DFT results

According to DFT (PBEsol), AlCSc$_{2}$Zr (P4/mmm) has a bulk resistivity at room temperature of 25.6 μΩ·cm.